crystal; space group; case; functional; remark; result
Al₀.₂₅Ga₀.₇₅N(0001) with an overlayer of Al₂O₃; -; "Al atom (bonded to 4 N at 1.89 to 1.91 Å; 6.0 Å into the Al0.25Ga0.75N from the interface at the Ga face (0001) of Al0.25Ga0.75N) in a stack"; r²SCAN ΔSCF on HSE06 geometries; "atoms' shifts narrowly missed their lab check; one small model of the interface; the glass has partly ordered; the frozen core made Al's shifts 12% off in test molecules"; core-level Al 2p binding-energy shift (relative to the mean line inside the Al0.25Ga0.75N) -0.01 eV
Al(110) slab, initially bare, with F surface coverage of 6.7 atoms per square nanometre; -; reaction HF(g) → F(surface) + 1/2 H2(g), A = 0.90 nm² per surface cell; r²SCAN+rVV10; "this method missed its lab check; a rebuilt layer, which a real surface needn't reach"; mean reaction energy (from zero up to this coverage) -2.00 eV
H₂ interstitial in amorphous In-Zn oxide with a cation ratio of In:Zn = 1:1; -; Fermi level at the CBM, referenced to gas-phase H₂; HSE06; "a learned potential made the glass; not checked against measurements"; standard deviation over sites beside voids of the formation energy (charge 0, where H2 stays whole) 0.10 eV
quartz (SiO₂); P3₂21; aluminum incorporated on the silicon sublattice, charge +1, spin 1, about C2 symmetry, nucleus: Si with 4 O at 1.59 to 1.69 Å, 1.69 Å from the atom with the most spin, mean of 2 alike; HSE06; "HSE06, which gave the structure, may spread the hole too far; the isotropic part lacks core polarization"; "principal ²⁹Si hyperfine value (smallest in size) 13.5 MHz; principal ²⁹Si hyperfine value (middle in size) 14.2 MHz; principal ²⁹Si hyperfine value (largest in size) 14.9 MHz"
clean molybdenum (110) surface; -; "reaction [C5H4N]* + Mo(NtBu)2(NMe2)2 → NMe2* + [C5H4N]Mo(NtBu)2(NMe2)* (Mo(NtBu)2(NMe2)2 = bis(tert-butylimido)bis(dimethylamido)molybdenum) at a full inhibitor layer of pyridine (bound by pyridine → C5H4N* + ½ H2; 4.6 per nm²), slab cell with a surface area of 1.54 nm²"; rev-vdW-DF2//r²SCAN+rVV10; "not checked against measurements; from a constrained structure, not a true saddle"; "transition-state energy (relative to the separated reactants) 4.63 eV; activation barrier (from the adsorbed state) 5.28 eV"
gaseous CF2CCHCCF; -; 10 Pa in N₂ carrier gas at 100 Pa; unimolecular rate theory on r²SCAN-D4//PBE0-D3(BJ); "the same calculation in ωB97M-V missed its lab check on main-group rates; faster routes may be missing"; "log10 of an upper bound on the total one-step unimolecular decomposition rate in s⁻¹ (100 °C) -26.2; log10 of an upper bound on the total one-step unimolecular decomposition rate in s⁻¹ (200 °C) -17.1; log10 of an upper bound on the total one-step unimolecular decomposition rate in s⁻¹ (300 °C) -11.1; log10 of an upper bound on the total one-step unimolecular decomposition rate in s⁻¹ (400 °C) -6.9; temperature at which an upper bound on the total one-step unimolecular decomposition rate reaches 0.01 s⁻¹ 570 °C"
Ta in place of one Co atom 4.1 Å below the Al/Co-terminated CoAl(110) surface; -; -; r²SCAN+rVV10 on rescaled rev-vdW-DF2 geometries; "the same calculation in rev-vdW-DF2 missed its lab check on pure metals; the slab may have a lower magnetic state; run without spin, though it may be magnetic"; substitution energy (Ta taken from solid Ta, Co returned to ferromagnetic solid Co) 3.13 eV
the sublimation 1/2 Al2(C4H7O2)2(Et)4(s) → AlC8H17O2(g) (C4H7O2 has SMILES CC(=O)C(C)[O-]); -; molecular crystal, space group P-1, 2 formula units per primitive cell, an ordered model of a disordered crystal; rev-vdW-DF2; "this method missed its lab check on differences between like compounds; this functional's sublimation energies depend on the pseudopotentials"; "static sublimation energy (no vibrations) 144.1 kJ/mol; sublimation enthalpy at 298 K (estimated as the static energy minus 2RT) 139.2 kJ/mol"
W replacing Ti at the (131) twin boundary in C54-phase TiSi₂; -; one solute per 0.73 nm² of boundary, lattice parameters ordered a < b < c; r²SCAN; not checked against measurements; segregation energy from a substitutional site in bulk TiSi2 (negative if bound) (most stable site) 0.09 eV
YNi₄Si; Cmmm; a < b setting; RPBE + Boltzmann transport; the same calculation in r2SCAN missed its lab check; "phonon-limited resistivity at 673 K (along a) 51.5 μΩ cm; phonon-limited resistivity at 673 K (along b) 32.1 μΩ cm; phonon-limited resistivity at 673 K (along c) 40.6 μΩ cm; phonon-limited resistivity at 673 K (averaged over directions) 39.9 μΩ cm"
gas-phase ion-pair formation e⁻ + ZnMe(CF3) → ZnMe⁺ + CF3⁻ + e⁻; -; -; CCSD(T)//ωB97X-D3(BJ); not checked against measurements; thermochemical threshold energy at 0 K 8.83 eV
gaseous Si(OMe)2; -; name: dimethoxosilicon; CCSD(T)//ωB97X-D3(BJ); not checked against measurements; "vertical ionization energy 9.25 eV; adiabatic ionization energy 8.60 eV"